DFT results

With RPBE//rev-vdW-DF2, we obtain for the dissociation of adsorbed WO into adsorbed W and O on W(110) (remark: this method puts whole depositions too far uphill) a reaction energy E_rxn, non-interacting separate adsorbates of -0.43 eV.
Calculations on the reaction MoO2Br2 → MoBr* + O* + O* + Br* (in which further bonds part too) on bare Mo(110) (1.12 nm² cell) with rev-vdW-DF2//r2SCAN+rVV10 (remark: not checked against measurements; other bonds change too) yield a reaction energy from the separated reactants to the adsorbed products, with the surface annealed of -5.99 eV.
Calculations on the elementary step Rh(C2H4)2(acac)* → Rh(C2H4)2* + acac* over the Rh(111) slab (acac: acetylacetonate) with r2SCAN+rVV10//rev-vdW-DF2 (remark: this method puts whole depositions too far uphill; the slab's lower magnetic state isn't used) yield a reaction energy E_rxn, non-interacting separate adsorbates of 0.02 eV.
Calculations on the reaction Mo(CO)6 → Mo(CO)5* + CO at a full inhibitor layer of trichloro(propyl)silane (bound by Si(nPr)Cl3 + H* → SiC3H7Cl2* + HCl; 2.7 per nm²), less one molecule per cell, on amorphous Al2O3 with 7.2 OH/nm² (simulation cell cross-section 1.11 nm²) with ωB97M-V//r2SCAN+rVV10 (remark: not checked against measurements; one patch of a glass that a learned potential made; the slab has a lower form) yield a ΔE, separated reactants → adsorbed products of -0.08 eV.
With RPBE//rev-vdW-DF2, we obtain for the reaction RhCp(CO)* → Rh(Cp)* + CO* on Al/Rh-terminated RhAl(110) (remark: this method puts whole depositions too far uphill) a reaction energy E_rxn, non-interacting separate adsorbates of -0.23 eV.
Calculations on cyclo[C(CH2CH)CH(O)CHCHCHCH]* + O* → cyclo[C(CHCH)CH(O)CHCHCHCH]* + OH* on Ru(10-11) with rev-vdW-DF2 (remark: not checked against measurements) yield a reaction energy E_rxn, non-interacting separate adsorbates of 0.00 eV.
With r2SCAN+rVV10//rev-vdW-DF2, we obtain for Al(acac)I2* → AlI2* + acac* on the Al/Ir-terminated IrAl(110) surface (acac: acetylacetonate) (remark: this method puts whole depositions too far uphill) a reaction energy E_rxn, non-interacting separate adsorbates of 0.85 eV.
Calculations on the dissociation of adsorbed SiH2I into adsorbed SiHI and H on Mo/Si-terminated tetragonal MoSi2(110) with rev-vdW-DF2 (remark: not checked against measurements) yield a reaction energy E_rxn, non-interacting separate adsorbates of 0.16 eV.
Calculations on the etch step *AuF + *F → AuF2(g) (the Au is an adatom, and takes F from the terrace) on Au(111) bearing 7.7 terrace F per nm² (1.16 nm^2 surface supercell) with rev-vdW-DF2//r2SCAN+rVV10 (remark: not checked against measurements; the initial surface has a lower form) yield an energy of reaction to the adsorbed products, desorption energy not included of -1.04 eV and an energy change to the adsorbed product in its lowest-energy binding mode found of -1.13 eV.
Calculations on SiI3CH3(ads) → SiI2CH3(ads) + I(ads) on the Cu(111) surface with r2SCAN+rVV10//rev-vdW-DF2 (remark: not checked against measurements) yield a reaction energy E_rxn, non-interacting separate adsorbates of -0.72 eV.
Calculations on the etch step *CoI + *I → CoI2(g) (the Co is an adatom, and takes I from the terrace) on Co(0001) bearing 1.2 terrace I per nm² (0.84 nm^2 surface supercell) with r2SCAN+rVV10 (remark: not checked against measurements) yield an energy of reaction to the adsorbed products, desorption energy not included of 0.02 eV and an energy change to the adsorbed product in its lowest-energy binding mode found of -0.07 eV.
With ωB97M-V//r2SCAN+rVV10, we obtain for the ligand transfer F* + SiCl4 → Cl* + SiFCl3, which hands Cl to a top Hf atom (originally bonded to 5 F and 3 O; already with 2 Cl in place of as many F; already 2.8 Å from its original site) on fluorinated monoclinic HfO2(-111), with 18.3 F per nm² (1.31 nm² cell) (remark: not checked against measurements; other bonds change too; the starting surface has a lower form; the surface is metastable, as it has a lower form) an overall reaction energy, separated reactants to separated products of -0.17 eV and an E_des(product) of 0.91 eV.